Simulation summary

transition-state theory on r2SCAN+rVV10 gives the reaction O-[C5H10F3Si]* + Ru(EtCp)2 → O-Ru(EtCp)* + [C5H10F3Si]EtCp (Ru(EtCp)2 = bis(ethylcyclopentadienyl)ruthenium) at a full inhibitor layer of (dimethylamino)dimethyl(3,3,3-trifluoropropyl)silane (bound by SiMe2(C2H4CF3)(NMe2) + H* → SiC5H10F3* + C2H7N; 2.1 per nm²) on amorphous SiO2 with 4.1 OH/nm² (supercell area 1.45 nm², p_gas = 10 Pa) (remark: not checked against measurements; a higher saddle may lie on the way; one patch of a glass that a learned potential made; the slab has a lower form; with estimated vibrations) a log10 of the net rate per site in s⁻¹ at 150 °C, for this reaction in the absence of competing ones of -40.6, a log10 of the net rate per site in s⁻¹ at 250 °C, for this reaction in the absence of competing ones of -32.0 and a log10 of the net rate per site in s⁻¹ at 350 °C, for this reaction in the absence of competing ones of -26.6.
transition-state theory on rev-vdW-DF2//r2SCAN+rVV10 gives the reaction OctPO3H2* → OctPO3H2 at a full inhibitor layer of octylphosphonic acid (bound by OctPO3H2 + OH* → PC8H17O3* + H* + H2O; 5.0 per nm²) on amorphous HfO2 with 6.7 OH/nm² (A = 1.19 nm² per cell) (remark: r2SCAN+rVV10 missed its lab check on layers' densities and losses; from a constrained structure, not a true saddle; one patch of a glass that a learned potential made; the loss may only thin the layer; with estimated vibrations) a log10 of the net rate per site in s⁻¹ at 150 °C, for this reaction in the absence of competing ones of -0.4, a log10 of the net rate per site in s⁻¹ at 250 °C, for this reaction in the absence of competing ones of 4.2, a log10 of the net rate per site in s⁻¹ at 350 °C, for this reaction in the absence of competing ones of 7.2 and a log10 of the net rate per site in s⁻¹ at 450 °C, for this reaction in the absence of competing ones of 9.4.
transition-state theory on optB88-vdW//r2SCAN+rVV10 predicts that the reaction Si(OH)(OtBu)3 → Si(OtBu)3* + OH* (Si(OH)(OtBu)3 = tris(tert-butoxy)(hydroxy)silane) at a full inhibitor layer of aniline (bound by aniline → C6H6N* + ½ H2; 2.7 per nm²) on bare W(110) (1.48 nm² cell, gas at 10 Pa) (remark: not checked against measurements; from a constrained structure, not a true saddle; the product can fall back, so it assumes a further step that takes 1 s; with estimated vibrations) has a log10 of the net rate per site in s⁻¹ at 150 °C, for this reaction in the absence of competing ones of -8.5, a log10 of the net rate per site in s⁻¹ at 250 °C, for this reaction in the absence of competing ones of -8.6 and a log10 of the net rate per site in s⁻¹ at 350 °C, for this reaction in the absence of competing ones of -9.9.
transition-state theory on optB88-vdW//r2SCAN+rVV10 predicts that the reaction [C6H5O]* + Hf(NMe2)4 → NMe2* + [C6H5O]Hf(NMe2)3* (Hf(NMe2)4 = tetrakis(dimethylamido)hafnium) at a full inhibitor layer of phenol (bound by phenol → C6H5O* + ½ H2; 2.5 per nm²) on clean Ru(0001) surface (supercell area 1.57 nm², p_gas = 10 Pa) (remark: not checked against measurements; an unconfirmed saddle; the product can fall back, so it assumes a further step that takes 1 s; with estimated vibrations) has a log10 of the net rate per site in s⁻¹ at 150 °C, for this reaction in the absence of competing ones of -9.5, a log10 of the net rate per site in s⁻¹ at 250 °C, for this reaction in the absence of competing ones of -11.1 and a log10 of the net rate per site in s⁻¹ at 350 °C, for this reaction in the absence of competing ones of -12.5.
transition-state theory on optB88-vdW//r2SCAN+rVV10 predicts that the reaction N-H* + HfCp(NMe2)3 → N-Hf(C5H5)(NMe2)2* + HNMe2 (HfCp(NMe2)3 = (cyclopentadienyl)tris(dimethylamido)hafnium) on TiN(111), with a full layer of NH in the places of the next N (0.93 nm² cell, gas at 10 Pa) (remark: r2SCAN+rVV10 missed its lab check on sticking probabilities; a higher saddle may lie on the way; crowded by its periodic images; the saddle covers only part of the step) has a log10 of the net rate per site in s⁻¹ at 150 °C, for this reaction in the absence of competing ones of -14.3, a log10 of the net rate per site in s⁻¹ at 250 °C, for this reaction in the absence of competing ones of -12.7, a log10 of the net rate per site in s⁻¹ at 350 °C, for this reaction in the absence of competing ones of -11.5 and a log10 of the net rate per site in s⁻¹ at 450 °C, for this reaction in the absence of competing ones of -10.7.
transition-state theory on r2SCAN+rVV10 gives the reaction Ru(EtCp)(dmpd) → Ru(dmpd)* + EtCp* (Ru(EtCp)(dmpd) = (2,4-dimethylpentadienyl)(ethylcyclopentadienyl)ruthenium) at a full inhibitor layer of aniline (bound by aniline → C6H6N* + ½ H2; 5.4 per nm²) on clean Cu(111) surface (supercell area 1.48 nm², p_gas = 10 Pa) (remark: not checked against measurements; a surface atom is drawn up, over an unknown barrier; from a constrained structure, not a true saddle; the final products' energy is unknown; with estimated vibrations) a log10 of the net rate per site in s⁻¹ at 150 °C, for this reaction in the absence of competing ones of -36.1, a log10 of the net rate per site in s⁻¹ at 250 °C, for this reaction in the absence of competing ones of -29.4 and a log10 of the net rate per site in s⁻¹ at 350 °C, for this reaction in the absence of competing ones of -24.9.